{"formula": "alpha-AlF3 (01-12), 6-fold coordinated site", "case": "reaction Al(Me2amd)2* + F* + H(Me2amd)(g) → Al(Me2amd)3* + HF(g) (Me2amd = N,N'-dimethylacetamidinate) at a top Al atom (originally bonded to 6 F), surface area of 1.92 nm² per cell", "xc": "rev-vdW-DF2//r²SCAN+rVV10", "remark": "not checked against measurements; a state may be metastable", "reaction energy ΔE for taking up the ligand [eV]": 1.15}
{"formula": "surface-fluorinated monoclinic ZrO2(-111) (F coverage: 18.0 atoms/nm²)", "case": "reaction Zr* + F* + SiH4(g) → ZrH* + SiH3F(g) at a top Zr atom (originally bonded to 6 F; already out on the surface, 6.4 Å from its lattice site), rebuilt surface, 1.33 nm² simulation cell", "xc": "HSE06-D3(BJ)//r²SCAN+rVV10", "remark": "not checked against measurements; includes a rearrangement of the surface; the surface has many rebuilt forms, and lower ones may exist; the surface is metastable, as it has a lower form", "reaction energy ΔE for taking up the ligand [eV]": 1.05}
{"formula": "GaF3(01-12) carrying one additional GaF3 formula unit", "case": "reaction Ga(OCH3)2* + F* + Si(CH3)3(OCH3)(g) → Ga(OCH3)3* + SiF(CH3)3(g) at the added Ga atom (originally bonded to 6 F), surface area of 2.01 nm² per cell", "xc": "ωB97M-V//r²SCAN+rVV10", "remark": "not checked against measurements", "reaction energy ΔE for taking up the ligand [eV]": -0.67}
{"formula": "β-ZrF4(100) with one added ZrF4 unit", "case": "reaction ZrI3* + F* + HI(g) → ZrI4* + HF(g) at the added Zr atom (originally bonded to 6 F), 1.54 nm² cell", "xc": "RPBE//r²SCAN+rVV10", "remark": "not checked against measurements", "reaction energy ΔE for taking up the ligand [eV]": 0.67}